amorphous SiO2 with 4.1 × 10¹⁴ F atoms/cm², etch step (*O)3SiF + HF(g) + H2O(g) → (*O)2SiF2 + *OH + H2O(g) (HF breaking the Si-O back bond, with H2O as the proton's relay), central Si with r(Si–F) = 1.56 Å and r(Si–O) = 1.61, 1.62, 1.64 Å before reaction, scissile bond 1.64 Å, A_cell = 1.45 nm² by r2SCAN+rVV10 (remark: one patch of a glass that a learned potential made; one site of one small amorphous model; the surface is metastable, as it has a lower form) → transition-state imaginary frequency ν‡ (lower limit) 260 cm⁻¹
reaction Ru(CH2CHCHCH2)(PhEt)(g) + 4 HCHO(g) → Ru(s) + 6 C2H2(g) + 4 CO(g) + 6 H2(g), PhEt: ethylbenzene by rev-vdW-DF2 (remark: this method missed its lab check, putting depositions too far uphill) → ΔE_elec of reaction 15.60 eV, ΔrG at 200 °C, pi = 1 bar for every gas 6.28 eV, ΔrG at 300 °C, pi = 1 bar for every gas 4.67 eV, ΔrG at 400 °C, pi = 1 bar for every gas 3.05 eV
GaAs (F-43m) with Sb on 6.25% of the As sites (1.4×10²¹ cm⁻³), periodic array of neutral dopants, at the undoped r2SCAN lattice, no spin-orbit coupling by DFT-r2SCAN (remark: not checked against measurements) → electron–dopant coupling strength (RMS matrix element × cell volume, Δk = 1.11 Å⁻¹, 0.41 eV from the CB edge) 45 eV Å³
gallium zinc oxide (amorphous, 5 Ga per 1 Zn), O atom (bonded to 3 Ga; 3.75 Å from the defect) at interstitial H (charge +1; as a hydroxyl; nearest metals Ga at 2.3 Å, Ga at 2.3 Å, Ga at 2.5 Å, Ga at 3.3 Å and Ga at 3.3 Å) by DFT-r2SCAN (remark: such values missed their lab check; a learned potential made the glass) → C_Q(¹⁷O) 4.56 MHz, EFG asymmetry parameter η 0.66
free-standing (001) slab of antipolar orthorhombic (Pbca) HfO2 with 6 cation layers, indexed on a 10.0 × 5.2 × 5.0 Å cell, bare, doped with 1 Al for Hf and 1 interstitial H per 52 Å² cell, dopants in the middle layers by LDA on r2SCAN+rVV10 geometries (remark: not checked against measurements) → ΔE_sol(Al) (corundum + H2O in, monoclinic HfO2 out) 0.906 eV per Al, absolute value of the change in the vacuum potential jump on dopant incorporation 0.80 eV
silicon carbide (space group F-43m, #216), primary knock-on carbon atom, 184-atom simulation box at 0 K, one trajectory at recoil energy 35.7 eV, 4 bonded Si neighbours, knock-on along [-0.2 -1 -0.57] at 29° to the direction towards one of them, Si atom 1.6 Å forward along the recoil axis and 0.9 Å off it by r2SCAN molecular dynamics → excess potential energy over the defect-free crystal at t = 24.54 fs 21.67 eV, excess potential energy over the defect-free crystal at t = 36.86 fs 26.23 eV, excess potential energy over the defect-free crystal at t = 56.19 fs 27.11 eV, excess potential energy over the defect-free crystal at t = 80.79 fs 23.86 eV, excess potential energy over the defect-free crystal at t = 121.63 fs 21.33 eV, excess potential energy over the defect-free crystal at t = 181.05 fs 20.46 eV
clean (101) face of TiO2 in the anatase structure, C atom (bonded to H, C and S; one of 2 alike) of intact adsorbed thiophene, at a coverage of 0.86/nm² by PBEsol ΔSCF on r2SCAN+rVV10 geometries (remark: not checked against measurements) → core-level C 1s binding-energy shift (relative to C bonded to H, C and S in gaseous thiophene) -0.56 eV
Al(N(CH3)3) adsorbed on Al/Cu-terminated θ-CuAl2(101) by r2SCAN+rVV10//rev-vdW-DF2 (remark: the same calculation in rev-vdW-DF2 missed its lab check) → formation energy taking Al(s), CH4(g), NH3(g) and H2(g) as the reference states 1.59 eV